Calculated properties

## HfMoSi in Pnma
r2SCAN meta-GGA results
density: 10.19 g/cm³
energy above competing phases: -64 meV/atom
cohesive energy: 6.32 eV/atom
states at Fermi level: 0.38 per eV per atom

## K2Hg7 in P-3m1
r2SCAN+rVV10 results
density: 9.77 g/cm³
cohesive energy: 1.02 eV/atom
states at Fermi level: 0.321 per eV per atom

## AgAsS in Pnma
r2SCAN meta-GGA results
density: 5.08 g/cm³
energy above competing phases: 17 meV/atom
cohesive energy: 3.02 eV/atom

## AlTeBr in Pnnm
r2SCAN+rVV10 results
density: 4.09 g/cm³
energy above competing phases: -24 meV/atom
cohesive energy: 3.45 eV/atom

## LiSr4Ag3 in Pmm2
r2SCAN+rVV10 results
density: 4.39 g/cm³
energy above competing phases: 10 meV/atom
cohesive energy: 2.55 eV/atom
states at Fermi level: 0.62 per eV per atom

## BiTaO4 in Pbcn
r2SCAN+rVV10 results
density: 8.93 g/cm³
energy above competing phases: 36 meV/atom
cohesive energy: 6.15 eV/atom
expt.: BiTaO4 (phase not stated): density = 9.149 g/cm³ (from XRD lattice parameters)

## CaSc4Au5 in P4/mmm
r2SCAN meta-GGA results
density: 9.96 g/cm³
energy above competing phases: 4 meV/atom
cohesive energy: 4.36 eV/atom
states at Fermi level: 0.56 per eV per atom

## C6O3N6 in P21/c
r2SCAN+rVV10 results
density: 1.84 g/cm³
energy above competing phases: 765 meV/atom
cohesive energy: 5.24 eV/atom